Simulation summary

| Compound | Symmetry | System | Functional | Remark | Result |
|---|---|---|---|---|---|
| Mg2(SeO3)F2 | Pnma | oxygen-on-fluorine antisite defect (O_F) | r2SCAN with HSE06 band edges | - | ZPL of the conduction-band-to-defect transition (initial charge state 0) 4.22 eV; dFC (electron capture, initial charge state 0) 1.25 eV; mean phonon energy ħω for electron capture at q = 0 60 meV; S (Huang–Rhys, lower bound) for e⁻ capture at q = 0 20.8; classical barrier for nonradiative electron capture in the 0 charge state 1.75 eV; vertical emission energy for radiative electron capture by the 0 state 2.96 eV |
| Ba2MgGa3Al4 | P-4m2 | (112)-oriented surface, terminated by GaAl over Ba2MgGaAl2 | r2SCAN meta-GGA | - | outward relaxation of surface Al atoms relative to the slab center -0.09 Å; outward relaxation of surface Ga atoms relative to the slab center -0.37 Å |
| Ca3(BO3)2 | R-3c | (01-12)-oriented surface, terminated by O over Ca, from the bulk band edges | HSE06 hybrid DFT | - | electron affinity (EA) -0.07 eV |
| Sr2AlNbO6 | Fm-3m | tungsten on the niobium site (W_Nb) | r2SCAN with HSE06 band edges | further charges may be stable | number of unpaired spins in charge state +1 0.00; number of unpaired spins in charge state 0 1; number of unpaired spins in charge state -1 2 |